compound, symmetry, case, method, E_f [eV per atom]
Mg5P2Te2, P42/nmc, -, r²SCAN+rVV10, -0.86
Ga3O4, "R3m, no. 160", -, r2SCAN meta-GGA, -1.93
CaV4CoInSi, "Pmma, no. 51", ISPIN = 1, r2SCAN meta-GGA, -0.37
Cu2FeAlO5, "P2/c, no. 13", -, r²SCAN+U, -1.75
CuNi3O4, "I4/mmm, no. 139", -, HSE06 hybrid DFT, -1.23
InSn2Sb, Pmma, -, r²SCAN+rVV10, -0.01
BaGe2, "P-3m1, no. 164", -, r²SCAN+rVV10, -0.63
ordered In0.5Ga0.5O, "P21/m, no. 11", -, r2SCAN meta-GGA, -1.65
MnAlO3, "Pnma, no. 62", -, r2SCAN meta-GGA, -2.64
RuTcO4, "P-421m, no. 113", -, SCAN, -1.48
LiBe4H5(BH4)4, P-4, -, r2SCAN meta-GGA, -0.16
V2AsO6, "Pc, no. 7", -, r²SCAN+U, -2.12